Calculated properties

Within harmonic transition-state theory on r²SCAN+rVV10//rev-vdW-DF2, the reaction Ru(EtCp)2* → Ru(cyclo[C(CH2CH3)CCHCHCH])(EtCp)* + H* on Ru(10-15) precovered with 11.8 H per nm² (1.69 nm² surface supercell) (remark: the same calculation in rev-vdW-DF2 missed its lab check on clean surfaces' barriers; may be too fast, as any rise to the separated fragments isn't counted) is found to have a log10 of the probability of reaction per impinging gas molecule at 300 °C, provided the layer does not block it of 0.0.

the reaction MoH2(EtCp)2* → MoH2(cyclo[C(CH2CH2)CHCHCHCH])(EtCp)* + H* on Mo(110) precovered with 9.1 NH per nm² (1.75 nm² surface supercell) was studied in harmonic transition-state theory on rev-vdW-DF2 (remark: this method missed its lab check on clean surfaces' barriers; the layer has a lower arrangement that the search missed; the program warned about an electronic state; the layer rearranges into a higher form than its reference, and a lower one may exist; may be too fast, as any rise to the separated fragments isn't counted), where its log10 of the probability of reaction per impinging gas molecule at 300 °C, provided the layer does not block it equals 0.0.